Calculated properties

- amorphous InGaZnO4 of low density (5.24 g/cm³), Zn atom (neighbours O at 1.96, 1.97, 2.15 and 2.44 Å; H at 1.68 Å; nearest metal Zn at 2.50 Å; 1.68 Å from the defect) at interstitial H (charge -1; as H on metal; nearest metals Zn at 1.7 Å, Zn at 1.8 Å, Zn at 2.9 Å, In at 3.0 Å and Ga at 3.6 Å): r2SCAN (remark: not checked against measurements; a learned potential made the glass; usually not the lowest form at this charge; includes a lasting rearrangement of the glass; without the cell's charged background, about 0.2 eV higher per unit of positive charge; with the core hole its sign may differ) ΔEB(Zn 1s, initial state) with respect to the pristine-film Zn average 0.30 eV, Zn 1s binding energy shift in the initial-state approximation, relative to the same atom without the defect -0.34 eV